Computed values

Cu substituting for Al in B2 PdAl in Pm-3m (1 in 16) was studied in DFT-LDA (remark: doubtful: it includes the strain energy of another functional's geometry), where its substitution energy equals 0.88 eV.
The point defect Cd(Zn) (site 2 of 4) in triclinic Hg2Zn4S3Se3 in P1 (1 of 8 replaced) was studied in r2SCAN meta-GGA, where its substitution energy equals 0.22 eV.